[HSE06 ΔSCF on r2SCAN+rVV10 geometries] chlorinated rutile TiO2(110), with 2.6 terminal Cl and 2.6 bridging Cl per nm², S atom (bonded to H and C, and to Ti of the surface; donating an H bond to O) of intact adsorbed EtSH, coverage = 0.87/nm2 (remark: not checked against measurements): S 2p3/2 core-level shift (CLS) referenced to S bonded to H and C in gas-phase C2H5SH = 0.28 eV